formula	symmetry	system	method	remark	formation energy [eV]
Sc3InAlN5	Imm2	V_Sc⁰ defect (site 1 of 3), 30-atom supercell, referenced to the pure elements	PBE	-	8.40
scheelite-type hafnium germanate	-	Hf_Ge⁰ defect, 24-atom supercell, referenced to the pure elements	RPBE	doubtful: it includes the strain energy of another functional's geometry	-5.32
Cs2AgBiF6	Fm-3m	H_i⁰ defect, 30-atom supercell, referenced to the pure elements	r²SCAN	-	2.15
ordered Sn0.5Si0.5O2	Cmmm	V_O⁰ defect (4-fold site), 24-atom supercell, referenced to the pure elements	r2SCAN+D3(BJ)	doubtful: it includes the strain energy of another functional's geometry	4.21
rutile magnesium difluoride	-	V_Mg⁰ defect, biaxially strained by +1.5% in the (001) plane, supercell of 24 atoms, fluorine-rich	revPBE	doubtful: it includes the strain energy of another functional's geometry	2.17
FeB-type TiSi	Pnma	neutral Ti vacancy, 32-atom cell, Ti-rich	PBE	-	3.26
Ba2CuHgS4	P4/mmm	Hg_S⁰ defect (5-fold site), 32-atom supercell, referenced to the pure elements	SevenNet-l3i5 (machine-learned potential)	doubtful	1.64
HfSnS3Se	P3m1	neutral S vacancy (site 1 of 3), 24-atom cell, from the pure elements	r2SCAN+D3(BJ)	-	2.12
Ga2AlAs3	P3m1	V_As⁰ defect (next to 4 Ga), 24-atom supercell, referenced to the pure elements	PBE	-	2.90
MgCd2STe2	I-4m2	neutral H interstitial, 30-atom cell, from the pure elements	SevenNet-l3i5 (machine-learned potential)	-	0.54
MoTaS4	P-6m2	V_Mo⁰ defect, 24-atom supercell, referenced to the pure elements	rev-vdW-DF2	-	6.63
Ga3Al2As2Sb3	Cm	V_Ga⁰ defect (next to 1 As and 3 Sb), 30-atom supercell, referenced to the pure elements	PBE+D3(BJ)	doubtful: it includes the strain energy of another functional's geometry	1.90